DFT results

| formula | symmetry | theory | result |
|---|---|---|---|
| Y4Ni3Pt | Pm | r2SCAN | avg. Bader charge (Y) 1.56 e; avg. Bader charge (Ni) -1.41 e; avg. Bader charge (Pt) -2.03 e |
| Cu2Ge2Np | I4/mmm | r2SCAN | avg. Bader charge (Np) 1.47 e; avg. Bader charge (Cu) -0.14 e; avg. Bader charge (Ge) -0.59 e |